Computed values

Crystal & Space group & System & Theory & Remark & Result & measured \\
\hline
rhombohedral BeCdSSe & R3m & - & PET-OMat-S+D3(BJ) (machine-learned potential) & - & atomic volume 20.7 A^3/atom & - \\
Rh2O3(II)-type In$_2$O$_3$ & - & (010) surface plane, 5.5 Å film & DFT (PBEsol) & - & VBM depth below vacuum 6.35 eV & In2O3 (Ia-3): ionisation energy 8.15 eV \\
monoclinic Al$_8$NbTaTi$_2$ & Cm & - & DFT (r2SCAN) & doubtful: it includes the strain energy of another functional's geometry & Ti$_3$TaAl$_8$–Nb$_3$TaAl$_8$ mixing energy (Cm endmembers as reference) -1.555 meV per atom & - \\
Bi$_2$NbSe$_8$Ta & - & sheet & SCAN & doubtful: it includes the strain energy of another functional's geometry & formation energy from the elements -0.46 eV/atom & - \\
rhombohedral BiSbSe$_2$Te & R3m & - & r2SCAN+rVV10 & - & atomic volume 29.9 A^3/atom & - \\
orthorhombic IrPt & Pmmn & (010) surface plane, 9.6 Å film & DFT (r2SCAN) & - & work function 5.66 eV & - \\
YSc2N3 & I4/mmm & (110) surface, 9.3 Å film & DFT (PBE) & - & EA 3.15 eV & - \\
W & - & - & r2SCAN+rVV10 & - & N(E) within ~0.2 eV of E$_F$ 0.389 states/eV per atom; average v$_F$ 8.652 10⁵ m/s & - \\
B27 SiTi & - & (100) surface plane, 6.5 Å film & DFT (r2SCAN) & - & VBM depth below vacuum 2.96 eV & - \\
orthorhombic F$_4$FeLi & Cmmm & - & PBE+U & not the ground state; doubtful & electron effective mass m* 5.13 m_e & - \\
orthorhombic B$_4$Fe$_2$Mo & Immm & - & DFT (PBEsol) & - & N(E) within ~0.2 eV of E$_F$ 0.531 states/eV per atom; spin polarization near the Fermi level -62.03 %; maximum local spin moment 0.716 Bohr magnetons & - \\
InGaAlAs3 & P3m1 & - & MACE-MPA-0 (machine-learned potential) & - & atomic volume 25.4 A^3/atom & - \\
orthorhombic Ge$_2$Pt & Pnnm & (010) surface plane, 6.3 Å film & rSCAN & - & N(E) within ~0.2 eV of E$_F$ 0.470 states/eV per atom & - \\
triclinic CN$_5$Ti$_6$ & P$\bar{1}$ & neutral $\mathrm{Vac_{Ti}}$ (next to 6 N), 24-atom cell & DFT (r2SCAN) & - & N(E) within ~0.4 eV of E$_F$ 0.303 states/eV per atom & - \\
BaLa2ZrO6 & P21/c & (001) surface, 6.0 Å film & MACE-MPA-0 (machine-learned potential) & - & surface energy γ 0.71 J/m^2 & - \\
orthorhombic Si$_2$TiV & Immm & (100) surface plane, 5.1 Å film & DFT (PBEsol) & - & average nearest-neighbor distance ⟨d$_{NN}$⟩ 2.519 Å; distance between the top and bottom atomic planes of the slab 3.511 Å; closest atom–atom distance 2.459 Å & - \\